Crystal; Space group; Case; Method; Calculated band gap [eV]; measured
SnGeO4; P2; -; HSE06@PBE; 3.91; -
HfSSe; P3m1; two-dimensional structure, thickness of 5 layers; HSE06@PBE; 1.32; -
ScGa2PO7; Cm; -; DFT-HSE06; 6.09; -
Sb2Te3; R-3m; two-dimensional structure, number of layers: 1; DFT-HSE06; 1.02; bulk Sb2Te3 (rhombohedral, R-3m): band gap = 0.3 eV